{"formula": "diamond cubic Si", "sg": "No. 227", "case": "silver–hydrogen complex (Ag_{Si}–H_{i}), charge -1, spin 1/2, about Cs symmetry, nucleus: Si with 4 Si at 2.36 to 2.37 Å, 2.36 Å from the atom with the most spin, mean of 2 alike", "xc": "DD-PBE0 on HSE06 geometries", "remark": "not fully relaxed; the isotropic part lacks core polarization", "²⁹Si Fermi contact term [MHz]": -15.7, "²⁹Si dipolar hyperfine coupling T (A∥ = a_iso + 2T) [MHz]": -3.60}
{"formula": "SiO2(101) (α-cristobalite, single SiOH: 4.9 nm⁻²)", "case": "C atom (in C6H20Hf2N3O3; bonded to 3 H and N; one of 6 alike) of the adsorbed product of the step Hf-O-H* + Hf(NMe2)4 → Hf-O-Hf(NMe2)3* + HNMe2 (earlier: HfCl4 binds at O-H and loses Cl as HCl, then H2O replaces the grafted group's Cl with OH, releasing HCl (three times)), 0.61 nm⁻² coverage", "xc": "r2SCAN+rVV10", "remark": "the product may have lower forms", "shortest C-H bond distance [Å]": 1.09, "longest C–H bond length [Å]": 1.10, "C–N bond length [Å]": 1.46, "height h above the top non-H atom of the adsorbate-free slab [Å]": 2.5}